Computed values

When the (11-20) surface plane of ordered Hg0.8Zn0.2Se in No. 160 (slab thickness = 8.7 Å) is calculated with revTPSS, the ionisation energy is 5.50 eV. When the (100) surface plane of Ga5NP3As in No. 44 (slab thickness = 5.6 Å) is calculated with DFT (r2SCAN), the ionisation energy is 5.03 eV. We ran hybrid DFT (HSE06) on the (110) surface plane of B1 PbS (slab thickness = 10.6 Å) and found that its ionisation energy is 4.61 eV. Experiment gives PbS (Fm-3m) an ionisation energy of 5 eV (photoemission threshold). We ran DFT (r2SCAN) on a (110) film of AlSb (about 9 Å thick, with As for the outermost Sb) and found that its ionisation energy is 5.24 eV. When the (100) surface of Sr2MgB2S6 in C2/m (9.7 Å film) is calculated with HSE06@PBE, the ionisation energy is 5.11 eV. When the (11-20) surface plane of InGaSbAs in No. 160 (slab thickness = 6.6 Å) is calculated with PBE+D3(BJ), the ionisation energy is 4.71 eV. When the (001) surface plane of ordered Ge0.5Sn0.5O2 in No. 14 (slab thickness = 5.1 Å) is calculated with DFT (PBE), the ionisation energy is 7.37 eV. When an isolated sheet of AgGaBr4 in No. 12 (1-layer) is calculated with HSE06@PBE, the ionisation energy is 7.03 eV. We ran HSE06@PBE on an isolated sheet of 4H-SnS2 in No. 186 (layer count 2) and found that its ionisation energy is 7.27 eV. In experiments on SnS2 (P-3m1), the ionisation energy is 6.44 eV (single crystal, 300 K, slight surface contamination, possible band bending, XPS). When a sheet of Sb2S2BrI in Pmn21 (2 layers) is calculated with PBE0@PBE (remark: doubtful: the step to a band edge, which was taken from another method's bands, may not hold here), the ionisation energy is 6.48 eV. We ran DFT (r2SCAN) on an isolated sheet of Hf2Zr2Se3STe4 and found that its ionisation energy is 5.10 eV. When the (010) surface of Mg2SnO4 in Pbam (14.7 Å film) is calculated with HSE06@PBE, the ionisation energy is 7.99 eV.